Computed values

- tetragonal AgZnNO₄ [I-4]: DFT-r2SCAN directional harmonic mean hole mass ⟨1/mh*⟩⁻¹ 3.145 mₑ
- BaScAu2 [P4/mmm]: DFT-PBEsol average DOS within approximately ±0.2 eV of the Fermi level 0.841 states/eV per atom, mean carrier speed at the Fermi energy 4.159 10⁵ m/s, orientationally averaged unscreened plasma frequency 4.412 eV, ab-plane unscreened plasma frequency 4.399 eV, bare c-axis plasma frequency ωp,c 4.437 eV, ⟨ρλ⟩ (orientational average) 11.58 10⁻¹⁶ Ω m²
- tetragonal SrSnN [P4/nmm]: DFT-PBEsol heat of formation -0.6 eV/atom
- monoclinic K₃GeSe₃ [C2/m], -1.2% (010) biaxial strain: evGW@r²SCAN computed electronic band gap 4.2 eV
- tetragonal BaZnGaSi₂ [I-4m2]: rev-vdW-DF2 heat of formation -0.3 eV/atom
- trigonal CaAl₂C₂ [P-3m1], at 2 gigapascals: DFT-PBEsol (remark: without LO-TO splitting) highest-frequency Γ mode without LO–TO splitting 607 cm-1
- monoclinic Ba₂CuNiO₄ [C2/m], -3% (001) biaxial strain: SevenNet-l3i5+D3(BJ) (machine-learned potential) (remark: without LO-TO splitting) highest-frequency Γ mode without LO–TO splitting 575 cm-1
- trigonal Ca₂SCl₂ [P-3m1]: rev-vdW-DF2 directional harmonic mean hole mass ⟨1/mh*⟩⁻¹ 0.978 mₑ, G_VRH 15.74 GPa, VRH Young's modulus 39.44 GPa, single-crystal elastic constant C11 68.52 GPa, single-crystal elastic constant C12 19.89 GPa